Simulation summary

r2SCAN run on ordered Sn0.5Ge0.5O2 (space group No. 65), +5.4% shear strain between [001] and [010] finished: computed minimum direct band gap = 1.666 eV